First-principles data

crystal  system  method  remark  0 K thermochemical threshold energy [eV]
the gas-phase dissociative electron attachment e⁻ + C3H8 → iPr⁻ + H  parent molecule: propane  r²SCAN-D4//ωB97X-D3(BJ)  not checked against measurements  4.31
dissociative ionization of gaseous CoH(CO) to CoH⁺ + CO + 2e⁻ by electron impact  -  CCSD(T)//ωB97X-D3(BJ)  not checked against measurements; a large triples correction  9.49
the gas-phase ion-pair formation e⁻ + HfH2F2 → HfHF2⁺ + H⁻ + e⁻  -  B2GP-PLYP-D3(BJ)//ωB97X-D3(BJ)  not checked against measurements  10.54
the gas-phase dissociative electron attachment e⁻ + InEtCl → InEt⁻ + Cl  -  B2GP-PLYP-D3(BJ)//ωB97X-D3(BJ)  not checked against measurements  2.67
F⁻ + CrOF3⁺ ion-pair channel of gas-phase CrOF4 under electron impact  -  PBE0-D3(BJ)//ωB97X-D3(BJ)  not checked against measurements  9.68
reaction WSCl2(g) + e⁻ → WCl2⁺(g) + S(g) + 2e⁻  -  CCSD(T)//ωB97X-D3(BJ)  not checked against measurements; a ground state's spin is unsure  13.54
Cl⁻ + SiBrI⁺ ion-pair channel of gas-phase SiClBrI under electron impact  -  r²SCAN-D4//ωB97X-D3(BJ)  not checked against measurements  8.31
gas-phase dissociative ionization e⁻ + Ta(NtBu)(NEtMe) → Ta(NtBu) + NEtMe⁺ (rearranged) + 2 e⁻  -  PBE0-D3(BJ)//ωB97X-D3(BJ)  not checked against measurements  8.96
dissociative attachment process e + RhOCl2 → O⁻ + RhCl2 in the gas phase  -  CCSD(T)//ωB97X-D3(BJ)  not checked against measurements; some of this molecule's thresholds have a large triples correction  2.27
ICl2 + Cl⁺ + 2e⁻ channel in the electron ionization of gas-phase ICl3  -  CCSD(T)//ωB97X-D3(BJ)  not checked against measurements  14.51
reaction CoF4(g) + e⁻ → CoF3⁺(g) + F(g) + 2e⁻  -  r²SCAN-D4//ωB97X-D3(BJ)  not checked against measurements; a ground state's spin is unsure  14.95
the gas-phase dissociative electron attachment e⁻ + ZnH(vinyl) → ZnH⁻ + C2H3  -  CCSD(T)//ωB97X-D3(BJ)  not checked against measurements  2.74